At the r2SCAN on HSE06 geometries level, rhodium on the magnesium site (RhMg) in rock salt magnesium oxide (charge +2, spin 1/2, about D4h symmetry, nucleus: Mg with 6 O at 2.05 to 2.15 Å, 3.03 Å from the atom with the most spin, mean of 4 alike) (remark: the isotropic part lacks core polarization) shows a ²⁵Mg Fermi contact term a_iso of -1.58 MHz and an anisotropic ²⁵Mg hyperfine coupling constant b (A∥ = a + 2b) of -0.36 MHz.